Simulation summary

KCoP2O7 (P-1)
functional: PBE+U
magnetic moment: 0.00 μB per atom

CrNbCSi (R3m), -2.4% biaxial strain in (0001), no Poisson relaxation
functional: GGA-PBE
magnetic moment: 0.07 μB per atom

ordered ReS0.75Se0.75Te0.5 (P3m1), constrained to the W4S3Se3Te2 lattice
functional: LDA
magnetic moment: 0.00 μB per atom

GdYBr6, two-dimensional crystal, isotropic in-plane strain of -1%
functional: GGA-PBE
magnetic moment: 0.88 μB per atom

cubic CoZrF6 (Fm-3m)
functional: RPBE
remark: not the ground state
magnetic moment: 0.38 μB per atom

TiYAl2O6 (P-3m1)
functional: PW91
magnetic moment: 0.10 μB per atom

L12 Ni3Mn (Pm-3m)
functional: MS2
magnetic moment: 1.35 μB per atom
experiment: saturation moment per atom = 1.015 μB (ordered, annealed 3 weeks at 470 C, extrapolated to infinite field and 0 K, specific magnetization)

MnCoNi6 (P4/mmm)
functional: GGA-PBE
magnetic moment: 1.09 μB per atom